Crystal, Symmetry, Case, Functional, Remark, Log10 of the vacancies per host atom needed to trap half of the Br (100 °C), Log10 of the vacancies per host atom needed to trap half of the Br (400 °C), Log10 of the vacancies per host atom needed to trap half of the Br (800 °C)
CoSi, "P2₁3, no. 198", bromine trapped by the cobalt vacancy, r2SCAN meta-GGA, "not checked against measurements; the small cell strains the interstitial, raising its energy", -55.9, -31.2, -19.7